DFT results

When gaseous MnO2F (name: fluorodioxomanganese) is calculated with CCSD(T)//ωB97X-D3(BJ) (remark: not checked against measurements; a ground state's spin is unsure), the negative-ion vertical detachment energy is 3.86 eV. When gaseous TaClBr2 (name: dibromochlorotantalum) is calculated with r²SCAN-D4//ωB97X-D3(BJ) (remark: not checked against measurements), the negative-ion vertical detachment energy is 1.83 eV. We ran ωB97M-V//ωB97X-D3(BJ) on gaseous ZrCl(NMe2) (name: chloro(dimethylamido)zirconium) (remark: not checked against measurements) and found that its negative-ion vertical detachment energy is 0.95 eV. We ran B2GP-PLYP-D3(BJ)//ωB97X-D3(BJ) on gaseous RhMe (name: methylrhodium) (remark: not checked against measurements; spin-contaminated) and found that its negative-ion vertical detachment energy is 0.65 eV. When gaseous Ge(OH)(dmamp) (name: (1-dimethylamino-2-methyl-2-propoxo)(hydroxo)germanium) is calculated with B2GP-PLYP-D3(BJ)//ωB97X-D3(BJ) (remark: not checked against measurements; the ion is at best metastable), the vertical detachment energy of the rearranged anion is 0.52 eV. We ran B2GP-PLYP-D3(BJ)//ωB97X-D3(BJ) on gaseous RuO(OH)2 (name: dihydroxooxoruthenium) (remark: not checked against measurements) and found that its negative-ion vertical detachment energy is 2.11 eV. When gaseous BCl2(NEt2) (name: dichloro(diethylamino)borane) is calculated with r²SCAN-D4//ωB97X-D3(BJ) (remark: not checked against measurements; the ion is at best metastable), the negative-ion vertical detachment energy is 0.74 eV. We ran B2GP-PLYP-D3(BJ)//ωB97X-D3(BJ) on gaseous B(vinyl)2 (name: divinylboron) (remark: not checked against measurements) and found that its negative-ion vertical detachment energy is 0.78 eV. We ran r²SCAN-D4//ωB97X-D3(BJ) on gaseous CF3CH=CHCF3 (name: (E)-1,1,1,4,4,4-hexafluoro-2-butene) (remark: not checked against measurements) and found that its negative-ion vertical detachment energy is 1.34 eV. When gaseous CoCp(NH3) (name: ammine(cyclopentadienyl)cobalt) is calculated with r²SCAN-D4//ωB97X-D3(BJ) (remark: not checked against measurements; a structure keeps a stray imaginary mode; the ion is at best metastable), the VDE (anion optimizes to a loose complex of fragments) is 1.49 eV. We ran B2GP-PLYP-D3(BJ)//ωB97X-D3(BJ) on gaseous Ni(PMe3) (name: (trimethylphosphine)nickel) (remark: not checked against measurements) and found that its VDE (anion optimizes to a loose complex of fragments) is 1.46 eV. When gaseous RhCl(PF3) (name: chloro(trifluorophosphine)rhodium) is calculated with CCSD(T)//ωB97X-D3(BJ) (remark: not checked against measurements), the negative-ion vertical detachment energy is 3.55 eV. We ran B2GP-PLYP-D3(BJ)//ωB97X-D3(BJ) on gaseous Hf(NH2)2 (name: diamidohafnium) (remark: not checked against measurements; more diffuse functions might bind the anion more) and found that its negative-ion vertical detachment energy is 0.18 eV. When gaseous Rh(NH2)3 (name: triamidorhodium) is calculated with ωB97M-V//ωB97X-D3(BJ) (remark: not checked against measurements; spin-contaminated), the negative-ion vertical detachment energy is 1.66 eV. When gaseous ZnMeF (name: fluoro(methyl)zinc) is calculated with CCSD(T)//ωB97X-D3(BJ) (remark: not checked against measurements; the ion is at best metastable), the negative-ion vertical detachment energy is 0.88 eV. When gaseous HfH2F (name: fluorodihydridohafnium) is calculated with CCSD(T)//ωB97X-D3(BJ) (remark: not checked against measurements; spin-contaminated), the negative-ion vertical detachment energy is 0.86 eV.